DFT results

[r2SCAN] fluorite calcium difluoride, W_i center: Bader charge of the W atom in charge state +4 = 2.61 e, Bader charge of the W atom in charge state +3 = 2.09 e, Bader charge of the W atom in charge state +2 = 1.57 e, Bader charge of the W atom in charge state +1 = 1.06 e, Bader charge of the W atom in charge state 0 = 0.47 e
[r2SCAN] ferroelectric lithium metaniobate (R3c, No. 161), W_Li center: Bader charge of the W atom in charge state +5 = 3.17 e, Bader charge of the W atom in charge state +4 = 2.86 e, Bader charge of the W atom in charge state -1 = 1.74 e
[r2SCAN] tetragonal PbTiO3 (P4mm), interstitial W (remark: this charge state isn't settled): Bader charge of the W atom in charge state 0 = 1.21 e
[r²SCAN+rVV10] rhombohedral indium(II) selenide, W_i center: Bader charge of the W atom in charge state +3 = 1.31 e, Bader charge of the W atom in charge state 0 = 0.77 e
[r2SCAN] monoclinic hafnium zirconate (P21, No. 4), W_Zr center, an ordered alloy: Bader charge of the W atom in charge state +2 = 3.15 e, Bader charge of the W atom in charge state +1 = 2.83 e, Bader charge of the W atom in charge state 0 = 2.46 e, Bader charge of the W atom in charge state -2 = 1.65 e, Bader charge of the W atom in charge state -3 = 1.28 e, Bader charge of the W atom in charge state -4 = 1.04 e
[r2SCAN] zinc-blende aluminum monophosphide (F-43m, No. 216), W_i center: Bader charge of the W atom in charge state +3 = 0.58 e, Bader charge of the W atom in charge state +2 = 0.25 e, Bader charge of the W atom in charge state +1 = -0.04 e, Bader charge of the W atom in charge state 0 = -0.39 e
[r²SCAN+rVV10] cristobalite-like germanium(IV) selenide (I-42d, No. 122), W_Ge center (remark: this charge state isn't settled): Bader charge of the W atom in charge state -2 = 1.30 e
[r²SCAN+rVV10] 3R-moly disulfide, W_i center: Bader charge of the W atom in charge state +2 = 1.41 e, Bader charge of the W atom in charge state +1 = 1.31 e, Bader charge of the W atom in charge state 0 = 1.25 e
[r2SCAN] β-moly disilicide, W_i center (remark: may be far off, from a poor partition): Bader charge of the W atom in charge state +2 = -0.86 e, Bader charge of the W atom in charge state 0 = -0.57 e
[r²SCAN+rVV10] tellurium-I, W_i center: Bader charge of the W atom in charge state +3 = 0.82 e, Bader charge of the W atom in charge state +1 = 0.74 e, Bader charge of the W atom in charge state -1 = 0.72 e
[r2SCAN] YAG (yttrium aluminium garnet), W_i center: Bader charge of the W atom in charge state +6 = 3.08 e, Bader charge of the W atom in charge state +5 = 2.71 e, Bader charge of the W atom in charge state +4 = 2.33 e, Bader charge of the W atom in charge state +1 = 1.36 e, Bader charge of the W atom in charge state 0 = 1.17 e
[r2SCAN] monoclinic ScAl7N8 (Cm, No. 8), W_Sc center, an ordered alloy (remark: this charge state isn't settled): Bader charge of the W atom in charge state -1 = 1.03 e, Bader charge of the W atom in charge state -2 = 0.65 e